DFT results

* reaction HI* → H* + I* on Ni-terminated δ-Ni2Si(100) (axes b < a < c) precovered with 6.7 I per nm², simulation cell of 1.05 nm² in the surface plane: rev-vdW-DF2 (remark: the barrier may be too high, as the path starts above the reactants' lowest state; the saddle is mainly another motion than the bond's breaking) r(I···H) of the scissile bond in the transition structure 1.82 angstrom, TS imaginary mode frequency with a frozen slab (absolute value) 40 cm⁻¹, transition-state net Bader charge of the adsorbate -0.14 e, ZPE(TS) − ZPE(reactant state) -0.04 eV